Calculated properties

Q: What does r2SCAN give for Mg3ZnLa4Sn4 [C2/m]?
A: The mean bond length at the Mg site for 12-fold coordination is 3.281 angstrom and the mean bond length at the Zn site for 12-fold coordination is 3.277 angstrom.